At the r²SCAN level, omega-Hf shows a density of electronic states g(E) within roughly 0.4 eV on either side of the Fermi level of 0.770 states/eV per atom.
According to PBE+D3(BJ), monoclinic ScInNb2S4Se4 [Cm] has a density of electronic states g(E) within roughly 0.4 eV on either side of the Fermi level of 0.255 states/eV per atom and a mixing energy relative to InNbS2Se2 and ScNbS2Se2 in the Pm structure of 7.457 meV per atom.
According to GGA-PBEsol, Mg at the Sn position (Mg_Sn) (site 4 of 6) in trigonal ordered Si0.5Sn0.5 [P3m1] (on 1 of 18 sublattice sites) has a density of electronic states g(E) within roughly 0.4 eV on either side of the Fermi level of 0.157 states/eV per atom.
At the r2SCAN+rVV10 level, A7 P shows a density of electronic states g(E) within roughly 0.4 eV on either side of the Fermi level of 0.187 states/eV per atom.
According to SCAN, neutral In on the Li site (In_Li) in cubic LiIn [Pm-3m] (simulation box of 32 atoms) has a density of electronic states g(E) within roughly 0.4 eV on either side of the Fermi level of 0.293 states/eV per atom.
According to rSCAN, beta-brass (CuZn) [Pm-3m] has a density of electronic states g(E) within roughly 0.4 eV on either side of the Fermi level of 0.233 states/eV per atom.
At the GGA-PBE level, Mn at the Cr position (Mn_Cr) in hexagonal CrAl5 [P6322] (on 1 of 6 sublattice sites) shows a density of electronic states g(E) within roughly 0.4 eV on either side of the Fermi level of 0.316 states/eV per atom and a spin polarization near EF of 0.45 %.
At the r²SCAN level, O at the N position (O_N) (site 1 of 2) in monoclinic Ga5N2P2As [Cm] (on 1 of 6 sublattice sites) shows a density of electronic states g(E) within roughly 0.4 eV on either side of the Fermi level of 0.083 states/eV per atom.
At the r²SCAN level, In at the Au position (In_Au) in B2 AuZn [Pm-3m] (doped with 12.5% indium) shows a density of electronic states g(E) within roughly 0.4 eV on either side of the Fermi level of 0.238 states/eV per atom.
According to LDA, P at the S position (P_S) (next to 3 W) in hexagonal WVS4 [P-6m2] (doped with 25% phosphorus) has a density of electronic states g(E) within roughly 0.4 eV on either side of the Fermi level of 0.670 states/eV per atom, a spin polarization near EF of -5.82 %, a net spin magnetisation per cell of 0.589 μ_B and a largest atomic spin magnetic moment of 0.614 μ_B.
At the LDA level, Ta at the Nb position (Ta_Nb) in trigonal NbWS3Te [P3m1] (on 1 of 4 sublattice sites) (remark: doubtful) shows a density of electronic states g(E) within roughly 0.4 eV on either side of the Fermi level of 0.477 states/eV per atom.
According to GGA-PBEsol, a neutral Sr monovacancy (V_Sr) (site 1 of 2) in trigonal Sr3Nb2TiO9 [P-3m1] (simulation box of 30 atoms) has a density of electronic states g(E) within roughly 0.4 eV on either side of the Fermi level of 0.181 states/eV per atom.
According to rev-vdW-DF2, a neutral Se monovacancy (V_Se) (site 1 of 4) in trigonal TaMo3S4Se4 [P3m1] (simulation box of 36 atoms) has a density of electronic states g(E) within roughly 0.4 eV on either side of the Fermi level of 0.242 states/eV per atom.
According to GGA-PBE, Cr3Si-type Ti3Pt has a density of electronic states g(E) within roughly 0.4 eV on either side of the Fermi level of 1.189 states/eV per atom.
According to GGA-PBE, a neutral Se monovacancy (V_Se) in trigonal TaWS3Se [P3m1] (simulation box of 24 atoms) has a density of electronic states g(E) within roughly 0.4 eV on either side of the Fermi level of 0.406 states/eV per atom.
At the GGA-PBEsol level, a neutral Si vacancy (site 2 of 8) in HfTi2TaSi8 [Pm] (24-atom cell) shows a density of electronic states g(E) within roughly 0.4 eV on either side of the Fermi level of 0.296 states/eV per atom.
At the r²SCAN level, rhombohedral SnCdSeTe [R3m] shows a density of electronic states g(E) within roughly 0.4 eV on either side of the Fermi level of 0.142 states/eV per atom.
At the GGA-PBEsol level, Au at the Cu position (Au_Cu) (site 3 of 3) in orthorhombic Pd3Cu3In2 [Pmm2] (doped with 8.33% gold) shows a density of electronic states g(E) within roughly 0.4 eV on either side of the Fermi level of 0.324 states/eV per atom.
At the rev-vdW-DF2 level, P at the S position (P_S) (next to 3 Mo) in trigonal TaMoS2Se2 [P3m1] (-1.5% biaxial strain in the (0001) plane, 1/8 doping) (remark: doubtful) shows a density of electronic states g(E) within roughly 0.4 eV on either side of the Fermi level of 0.476 states/eV per atom.
According to LDA, P at the C position (P_C) in hexagonal Sr2Sc2CAs2 [P-6m2] (on 1 of 4 sublattice sites) has a density of electronic states g(E) within roughly 0.4 eV on either side of the Fermi level of 0.369 states/eV per atom.
At the LDA level, Cl at the S position (Cl_S) (4-fold site) in monoclinic In2V2O3S3 [C2] (doped with 11.1% chlorine) shows a density of electronic states g(E) within roughly 0.4 eV on either side of the Fermi level of 0.434 states/eV per atom, a spin polarization near EF of 58.93 %, a net spin magnetisation per cell of 11.35 μ_B and a largest atomic spin magnetic moment of 1.862 μ_B.
At the GGA-PBEsol level, tetragonal ordered Sc3In0.5Al0.5C [P4/mmm] (remark: doubtful: the average over energy may be far from the value at the Fermi level itself, and can even change the other way) shows a density of electronic states g(E) within roughly 0.4 eV on either side of the Fermi level of 0.340 states/eV per atom.
According to r²SCAN, Al substituting for Ga (site 2 of 2) in ZrGa3 [I4/mmm] (3.7% Al) has a density of electronic states g(E) within roughly 0.4 eV on either side of the Fermi level of 0.272 states/eV per atom.
At the GGA-PBE level, Mg at the Ti position (Mg_Ti) in orthorhombic ordered Hf0.5Ti0.5Si2 [F222] (on 1 of 6 sublattice sites) shows a density of electronic states g(E) within roughly 0.4 eV on either side of the Fermi level of 0.364 states/eV per atom.
At the LDA level, a neutral N interstitial defect (N_i) in fluorite-type TiH2 (simulation box of 48 atoms) shows a density of electronic states g(E) within roughly 0.4 eV on either side of the Fermi level of 0.444 states/eV per atom.
At the rev-vdW-DF2 level, a neutral H interstitial defect (H_i) in hexagonal Nb2GaC [P63/mmc] (simulation box of 32 atoms) shows a density of electronic states g(E) within roughly 0.4 eV on either side of the Fermi level of 0.374 states/eV per atom.
At the GGA-PBE level, rhombohedral Co3Ge2SeS [R3m] shows a density of electronic states g(E) within roughly 0.4 eV on either side of the Fermi level of 0.611 states/eV per atom.
At the GGA-PBE level, Al substituting for Si (site 1 of 8) in TaNbSi4 [P2] (8.33% Al) shows a density of electronic states g(E) within roughly 0.4 eV on either side of the Fermi level of 0.292 states/eV per atom.
According to GGA-PBEsol, cubic LuNiZnIn [F-43m] (remark: doubtful) has a density of electronic states g(E) within roughly 0.4 eV on either side of the Fermi level of 0.426 states/eV per atom.
According to LDA, Li substituting for Cu in CuS [P42/mmc] (1 in 16) has a density of electronic states g(E) within roughly 0.4 eV on either side of the Fermi level of 0.351 states/eV per atom.
At the GGA-PBE level, CuZnSe2 [R3m] shows a density of electronic states g(E) within roughly 0.4 eV on either side of the Fermi level of 0.483 states/eV per atom.
According to LDA, Hf4Al2CN [P-3m1] has a density of electronic states g(E) within roughly 0.4 eV on either side of the Fermi level of 0.340 states/eV per atom.